We ran HSE06 on LiV3O4 in I4/mmm and found that its theoretical direct band gap is 0.95 eV and its density is 5.07 g/cm3.

We ran HSE06 on zircon-type PaGeO4 and found that its theoretical direct band gap is 1.89 eV.